Simulation summary

Calculations on Ti3Co3Ge2Si (P-62m, hexagonal) with PBE yield a spin polarization near the Fermi level of 9.45 % and a largest atomic spin magnetic moment of 0.211 Bohr magnetons.